Calculated properties

* (100)-oriented orthorhombic Hf0.5Zr0.5O2 on amorphous SiO2, O atom (bonded to 1 Zr at 2.05 Å, 2 Hf at 2.08 to 2.20 Å and 1 La at 2.73 Å; bonded to the added La; 2.8 Å into the orthorhombic Hf0.5Zr0.5O2 from the interface) at an O vacancy with 2 La in place of Zr and Hf beside it (charge 0; 0.8 Å into the orthorhombic Hf0.5Zr0.5O2 from the interface) in a stack: PBEsol ΔSCF on HSE06 geometries (remark: atoms' shifts narrowly missed their lab check; one small model of the interface; the alloy is an ordered stand-in) XPS binding-energy shift of O 1s from the same atom's defect-free value -0.44 eV, initial-state component of the O 1s CLS vs. the same atom in the defect-free cell -0.38 eV, contribution of final-state screening to the oxygen 1s XPS shift compared with the same atom without the defect -0.06 eV
* fluorinated (111)-oriented bixbyite Y2O3 surface with 3.1 μ-F per nm², O atom (in C5HF6O2; bonded to C, and to Y of the surface; one of 2 alike) of reacted hexafluoroacetylacetone (enol) (split into C5HF6O2 (on Y) and H (on O)), coverage 0.52 per nm²: r2SCAN ΔSCF on r2SCAN+rVV10 geometries (remark: not checked against measurements; other products may be lower; less sure, as electrons probably drifted into a level that the hole pulls down) O 1s chemical shift relative to O bonded to C in gas-phase Hhfac -1.89 eV, final-state part of the O 1s core-level shift relative to O bonded to C in gas-phase Hhfac -1.25 eV